HSE06 run on In4PAs3 (Cm), (010) surface, 4.3 Å film finished: electron affinity = 3.31 eV
LAK run on SnGe11Si2 (Cm), neutral silicon self-interstitial (Si_i), 42-atom cell, from the pure elements (remark: doubtful: it includes the strain energy of another functional's geometry) finished: defect formation energy = 4.73 eV
r2SCAN run on BaTiO3 (Pm), Ge substituting for O (next to 1 Ti), 1 in 18 finished: substitution energy = 9.41 eV
r2SCAN run on BaSr3Zn3F14 (barium strontium zinc fluoride) (P31m) finished: volume = 13.9 Å³ per atom